compound	symmetry	case	functional	result	observed
MoCo2Al3	P4/mmm	-	mBEEF	theoretical band gap 0.00 eV	-
GeSe2	P41212	-	HSE06	formation energy -0.25 eV per atom	GeSe2 (phase not stated): formation enthalpy = -93.2 kJ/mol (298.15 K)
ZnTe	F-43m	+2.25% shear, axes [110] and [001]	HSE06	theoretical smallest direct gap 2.069 eV; hole mass (harmonic mean over directions) 0.234 m_e; energy relative to the unstrained cell 0.988 meV/atom; shear stress 0.705 GPa	unstrained ZnTe (sphalerite, F-43m): band gap = 2.25 eV (at Γ); unstrained ZnTe (zincblende, F-43m): hole mass = 0.65 m_e
GaIn6As7	R3	in the In6GaP7 lattice	HSE06	theoretical smallest direct gap 1.166 eV	-
CuPbF6	P-3	-	v2-sregTM	density of states within about 0.4 eV of the Fermi level 0.230 states/eV per atom; spin polarisation near the Fermi level -20.99 %; largest spin moment on one atom 0.937 μB	-
C10H8Br2F2Sb2Ni	P-1	-	rVV10	formation energy -0.10 eV per atom	-
SnCa3Se4	P4/mmm	-	MACE-MPA-0 (machine-learned potential)	volume 27.0 Å³ per atom	-
TiSHI	R3m	-	SevenNet-l3i5+D3(BJ) (machine-learned potential)	shear modulus (Hill average) 30.02 GPa; Young's modulus (Hill average) 78.92 GPa; elastic constant C11 205.2 GPa; elastic constant C12 99.62 GPa; elastic constant C13 20.72 GPa; elastic constant C33 70.75 GPa	-
HgO	P3221	-	TASK	mean electron effective mass 1.13 electron masses	-
Ru3Co4Ni	Pm	-	MACE-MPA-0 (machine-learned potential)	formation energy 0.16 eV per atom	-
Cd3Pb2SeTe4	I4mm	external pressure of 1.5 GPa	PBEsol	volume 28.0 Å³ per atom	-
Si3Ge5	R3m	ε_biax = +3% in the (0001) plane	PBEsol	volume 22.7 Å³ per atom	-